First-principles data

Crystal	Space group	System	Functional	Result
La2RhAs2 (lanthanum rhodium arsenide)	P6_3/mmc	Co_Rh center, 1 out of 6	HSE06	DOS within ~0.4 eV of EF 0.289 states/eV per atom; spin polarization around the Fermi energy -0.80 %; total spin moment per cell 2.309 Bohr magnetons; highest spin magnetic moment among all atomic sites 2.024 Bohr magnetons
Mg3Rh3In intermetallic	R-3m	-	r2SCAN	DOS within ~0.4 eV of EF 0.283 states/eV per atom
ZrPd14Bi intermetallic	P4/mmm	Vac_Pd^{0} center (site 3 of 5), supercell of 32 atoms	r²SCAN+D3(BJ)+SOC	DOS within ~0.4 eV of EF 0.946 states/eV per atom
Nb6RhAu intermetallic	Pm-3	-	r2SCAN	DOS within ~0.4 eV of EF 0.964 states/eV per atom
Nb4C2SiSn	P-6m2	Si_Sn^{0} center, supercell of 32 atoms	PBEsol	DOS within ~0.4 eV of EF 0.470 states/eV per atom
Ti2Ta2AlC3 (titanium tantalum aluminum carbide)	P3m1	N_C center (site 2 of 6), 4.17% N substitution	HSE06	DOS within ~0.4 eV of EF 0.222 states/eV per atom
AgCu19 intermetallic	P-1	Vac_Cu^{0} center (site 3 of 10), supercell of 40 atoms	HSE12s	DOS within ~0.4 eV of EF 0.219 states/eV per atom
TaNbW2S8 (tantalum niobium tungsten sulfide)	P-6m2	Vac_W^{0} center, supercell of 48 atoms	optB86b-vdW	DOS within ~0.4 eV of EF 0.505 states/eV per atom
CaRh2Al2 intermetallic	P4/nmm	-	r2SCAN	DOS within ~0.4 eV of EF 0.359 states/eV per atom
Ba2Pt6BGe	R-3m	Cl_B center, 1 out of 4	MS-B86bl	DOS within ~0.4 eV of EF 0.377 states/eV per atom
Y3SeS2	P-3m1	-	LDA	DOS within ~0.4 eV of EF 0.487 states/eV per atom
Pd2SeS3	P21	As substituting for Se, 1 in 4	MS0	DOS within ~0.4 eV of EF 0.196 states/eV per atom
La5InAl4 intermetallic	P4/mmm	Tl_Al center (site 2 of 2), 1 out of 16	HSE06	DOS within ~0.4 eV of EF 0.333 states/eV per atom
MgLaCoAl2 intermetallic	P4/mmm	-	SOGGA	DOS within ~0.4 eV of EF 0.400 states/eV per atom
VFe2S4 (vanadium iron sulfide)	Pm	-	revTPSS	DOS within ~0.4 eV of EF 0.630 states/eV per atom
In3GeO6	Cmc2_1	Ge_In^{0} center (5-fold site), supercell of 40 atoms	r2SCAN	DOS within ~0.4 eV of EF 0.082 states/eV per atom
Nb2MoRu9 intermetallic	P4/mmm	Vac_Mo^{0} center, supercell of 48 atoms	r2SCAN	DOS within ~0.4 eV of EF 1.069 states/eV per atom
LaRhAl11	P-1	neutral Al vacancy (next to 10 Al), 26-atom cell	vdW-DF-cx	DOS within ~0.4 eV of EF 0.400 states/eV per atom
Pd2SnSe3	P-3	neutral Se vacancy, 36-atom cell	HSEsol	DOS within ~0.4 eV of EF 0.333 states/eV per atom
Mg14SiSb	P-6m2	N_i^{0} center, supercell of 32 atoms	r2SCAN	DOS within ~0.4 eV of EF 0.337 states/eV per atom
YPt5As (yttrium platinum arsenide)	P4/mmm	Si_As center, 1 out of 4	optPBE-vdW	DOS within ~0.4 eV of EF 0.262 states/eV per atom
Ti4GaSn intermetallic	P-6m2	Ge_Ga center, 1 out of 6	HISS	DOS within ~0.4 eV of EF 0.424 states/eV per atom
Mg3ZnPt6Si2 (magnesium zinc platinum silicide)	R3m	-	PBEsol	DOS within ~0.4 eV of EF 0.257 states/eV per atom; frequency of the highest optical mode at Γ in the computed cell 480.4 cm-1
RuIr3	C2/m	In substituting for Ir (site 3 of 3), 1 in 24	r2SCAN	DOS within ~0.4 eV of EF 0.863 states/eV per atom